Computed values

HSE gives the Al_In-N_O complex in cubic diindium trioxide (charge +2, spin 1/2, on the In site with 6 O at a mean 2.19 Å, about C1 symmetry, nucleus: In with 5 O at 2.16 to 2.19 Å and 1 N at 2.53 Å, 2.53 Å from the atom with the most spin) (remark: the isotropic part lacks core polarization) an isotropic ¹¹⁵In hyperfine coupling a of -74.4 MHz and an axial ¹¹⁵In hyperfine coupling b (A∥ = a + 2b) of -1.93 MHz.